Simulation summary

| formula | case | theory | remark | result |
|---|---|---|---|---|
| amorphous InGaZnO_x (In/Ga/Zn molar ratio 1/2/1) | O atom (bonded to 1 In and 2 Ga; 3.66 Å from the defect) at an O vacancy holding one H (charge -1; as H on metal; the missing O was bonded to 1 In, 1 Ga and 1 Zn; nearest metals Zn at 1.7 Å, Ga at 1.9 Å, In at 2.6 Å, Ga at 3.0 Å and Ga at 3.4 Å) | HSE06 on r2SCAN geometries | such values missed their lab check; a learned potential made the glass; it may ionize in a larger cell; metals trap two of the electrons, and in HSE06 such forms are almost never as stable as charge +1 | oxygen-17 quadrupolar coupling C_Q -3.75 MHz |
| amorphous InGaZnO_x (In/Ga/Zn molar ratio 1/3/2) | O atom (bonded to 1 In and 3 Zn; to 1 In and 2 Zn without the defect; 2.77 Å from the defect) at interstitial H (charge -1; as H on metal; nearest metals Ga at 1.8 Å, Zn at 1.8 Å, Zn at 2.8 Å, In at 2.9 Å and Ga at 3.1 Å) | r²SCAN | such values missed their lab check; a learned potential made the glass; usually not the lowest form at this charge | oxygen-17 quadrupolar coupling C_Q -2.79 MHz; EFG asymmetry parameter η 0.74 |